First-principles data

Q: What does r²SCAN+rVV10 shifted to the HSE06 gap give for NaSn(HPO$_4$)F (Pnma, #62)?
A: The RI (long-wavelength limit) is 1.73, the high-frequency relative permittivity is 2.99, the 589 nm refractive index is 1.76, the zero-frequency electronic birefringence Δn(0) is 0.069, the Δn(589 nm) is 0.078 and the Abbe number is 31.

Task: estimate the r²SCAN+rVV10 shifted to the HSE06 gap result for C$_{11}$H$_{16}$Cl$_2$N$_2$OPdS (P$\bar{1}$, #2).
Answer: RI (long-wavelength limit) 1.83, high-frequency relative permittivity 3.36, 589 nm refractive index 1.89, zero-frequency electronic birefringence Δn(0) 0.177, Δn(589 nm) 0.212 and Abbe number 19

Task: estimate the r²SCAN+rVV10 shifted to the HSE06 gap result for Cs3K2CuP2 (R-3m).
Answer: RI (long-wavelength limit) 2.44, high-frequency relative permittivity 5.94, 589 nm refractive index 2.99, zero-frequency electronic birefringence Δn(0) 0.172, Δn(589 nm) 0.487 and optical absorption edge at 1 μm⁻¹ (direct transitions only) 2.12 eV

Task: estimate the r²SCAN+U shifted to the HSE06 gap result for Rb7DyFe6O2(PO4)8 (P-1).
Answer: RI (long-wavelength limit) 1.70, high-frequency relative permittivity 2.89, 589 nm refractive index 1.73, zero-frequency electronic birefringence Δn(0) 0.040, Δn(589 nm) 0.051 and Abbe number 26